Calculated properties

[r2SCAN] Ag1 Cu3 F12 V2 (space group Cmmm): computed gap between filled and empty bands at the mesh's k-points, which can be wider than the band gap (0 if under 0.1 eV) = 0.00 eV
[PBE] Fe3Co2Ni3 (space group P-4m2): net moment = 1.6 μB per atom